Calculated properties

- Cd$_{4}$Mn$_{2}$Se$_{3}$Te$_{3}$ [Pm], -2.4% biaxial strain in the (001) plane: PBE net magnetic moment μ 0.83 μB/atom
- intermetallic Fe$_{3}$Co$_{2}$Ni [P4/mmm], -1.5% biaxial strain in the (001) plane: PBE net magnetic moment μ 2.09 μB/atom
- FeCr$_{2}$S$_{2}$Se$_{2}$ [C2/m], -0.8% biaxial strain in the (001) plane: PBE net magnetic moment μ 0.29 μB/atom
- antiperovskite ZnCo$_{3}$C, spins ferromagnetic: PBE net magnetic moment μ 0.21 μB/atom
- MnFeNi6 [P4/mmm], +1% biaxial strain in the (001) plane: PBE net magnetic moment μ 1.24 μB/atom
- cubic double perovskite MnO6Sr2W [Fm-3m]: r²SCAN net magnetic moment μ 0.50 μB/atom
- intermetallic CoCuAl$_{2}$ [R3m], +3% biaxial strain in the (10-10) plane, other dimensions held: PBE net magnetic moment μ 0.29 μB/atom
- intermetallic MnCuHg$_{2}$ [P4/mmm]: LDA net magnetic moment μ 0.85 μB/atom
- niobium manganese silicide (Nb$_{5}$Mn$_{5}$Si$_{6}$) [P31m]: r²SCAN net magnetic moment μ 0.89 μB/atom
- RhCo [R-3m], +3.6% biaxial strain in the (11-20) plane, other dimensions held: LAK net magnetic moment μ 1.58 μB/atom
- cubic CsMnF$_{3}$: SCAN net magnetic moment μ 0.00 μB/atom
- lanthanum iron aluminum oxide (La$_{2}$FeAlO$_{6}$) [P4/mmm]: BLYP (remark: doubtful) net magnetic moment μ 0.24 μB/atom
- tantalum vanadium sulfide (TaVS$_{5}$) [I4mm], on the lattice of TaNbS5: PBEsol net magnetic moment μ 0.08 μB/atom
- Sr$_{3}$Fe$_{2}$O$_{5}$Br$_{2}$ [I4/mmm]: HSE06 (remark: not the ground state) net magnetic moment μ 0.83 μB/atom
- nickel bromide (NiBr$_{2}$) [P-3m1]: HSE03 net magnetic moment μ 0.67 μB/atom
- FeAu2Ni [P4/mmm]: PBE (remark: not the ground state) net magnetic moment μ 0.95 μB/atom
- MnCoTe [F-43m]: revTPSS net magnetic moment μ 1.33 μB/atom
- intermetallic MnCoNi$_{6}$ [Pmm2], -1% uniaxial strain along [010]: PBEsol net magnetic moment μ 1.05 μB/atom
- PrNi$_{2}$B$_{2}$C [I4/mmm]: r²SCAN net magnetic moment μ 0.37 μB/atom
- intermetallic TaRuCoPt [P4mm]: PBEsol (remark: doubtful) net magnetic moment μ 0.00 μB/atom
- intermetallic IrCo$_{3}$ [Pm-3m], on the lattice of TaCo3: r²SCAN net magnetic moment μ 1.70 μB/atom
- CrTiCN [Pmmm], +2.4% biaxial strain in the (001) plane: PBEsol net magnetic moment μ 0.00 μB/atom
- ScFe6Ge6 [P6/mmm], spins ferromagnetic: PBE net magnetic moment μ 0.84 μB/atom
- Pb2SbVO6 [Amm2], +2% uniaxial strain along [010]: PBEsol net magnetic moment μ 0.14 μB/atom